formula, space group, system, functional, remark, result
As2Ga2S3Te3, R3m, +1% biaxial strain in the (0001) plane, LAK, "doubtful: the average over energy may be far from the value at the Fermi level itself, and can even change the other way", mean density of states in a window of roughly ±0.2 eV centred on EF 0.091 states/eV per atom
rhombohedral magnesium tin mercury sulfide Mg2SnHg2S5, R3m, under an applied pressure of 8 GPa, BEEF-vdW, -, mean density of states in a window of roughly ±0.2 eV centred on EF 0.145 states/eV per atom
tetragonal Pt-Ni-Ag compound Pt5Ni4Ag, P4/mmm, -, PBEsol, -, mean density of states in a window of roughly ±0.2 eV centred on EF 1.364 states/eV per atom; near-EF spin polarization -37.10 %; highest spin moment of any atom 0.660 μ_B; magnetocrystalline anisotropy energy (positive for an easy axis) 0.354 meV per atom; magnetocrystalline anisotropy energy density (positive for an easy axis) 4.232 MJ/m³; mL (most magnetic element) 0.014 μ_B
SrZn4Ge3, P4/mmm, -, WC, -, mean density of states in a window of roughly ±0.2 eV centred on EF 0.227 states/eV per atom
monoclinic Au3POSe3, Cm, -, HSE06, -, mean density of states in a window of roughly ±0.2 eV centred on EF 0.026 states/eV per atom
Y2FeO4, I4/mmm, -, PBEsol, -, mean density of states in a window of roughly ±0.2 eV centred on EF 0.281 states/eV per atom; near-EF spin polarization -64.53 %; highest spin moment of any atom 2.257 μ_B
orthorhombic ordered W0.5Mo0.5IrCo2, Amm2, "+1% equibiaxial strain in (001), other strain components zero", r2SCAN, -, mean density of states in a window of roughly ±0.2 eV centred on EF 0.506 states/eV per atom; near-EF spin polarization 12.24 %; highest spin moment of any atom 1.226 μ_B
SrRhNiBiSb, P4/nmm, -, r²SCAN-L, -, mean density of states in a window of roughly ±0.2 eV centred on EF 0.703 states/eV per atom
Ru9Rh, P-6m2, -, BLYP, -, mean density of states in a window of roughly ±0.2 eV centred on EF 0.854 states/eV per atom
hexagonal Zr-Cu-Sn compound ZrCu2Sn, P6_3/mmc, (0001)-plane biaxial strain: -3.6%, PBEsol, -, mean density of states in a window of roughly ±0.2 eV centred on EF 0.181 states/eV per atom; E_strain 39.70 meV per atom; direction-averaged in-plane stress σip (positive for tension) -10.91 GPa
orthorhombic Y-Ni-Sn compound YNiSn2, Cmcm, -, revTPSS, -, mean density of states in a window of roughly ±0.2 eV centred on EF 0.424 states/eV per atom
rhombohedral copper chromium bromide Cu2CrBr6, R3, lattice parameters set to Cu2CrCl6 values, rev-vdW-DF2, -, mean density of states in a window of roughly ±0.2 eV centred on EF 0.602 states/eV per atom; near-EF spin polarization 54.51 %; highest spin moment of any atom 2.771 μ_B
trigonal Ti2SiWC4, P3m1, -, r2SCAN, -, mean density of states in a window of roughly ±0.2 eV centred on EF 0.243 states/eV per atom; VRH shear modulus G 70.48 GPa; isotropic Young's modulus in the Voigt–Reuss–Hill (VRH) scheme 189.3 GPa; elastic constant C11 321.2 GPa; elastic constant C12 137.0 GPa; elastic constant C13 134.0 GPa
monoclinic strontium tin telluride Sr2SnTe5, Cm, -, PBEsol, -, mean density of states in a window of roughly ±0.2 eV centred on EF 0.158 states/eV per atom
SnRhF6, R-3, -, r2SCAN, -, mean density of states in a window of roughly ±0.2 eV centred on EF 0.325 states/eV per atom
Mo4CuGeC2, P-6m2, -, PBEsol, -, mean density of states in a window of roughly ±0.2 eV centred on EF 0.592 states/eV per atom; VRH shear modulus G 90.13 GPa; isotropic Young's modulus in the Voigt–Reuss–Hill (VRH) scheme 238.4 GPa; elastic constant C11 353.1 GPa; elastic constant C12 137.8 GPa; elastic constant C13 185.1 GPa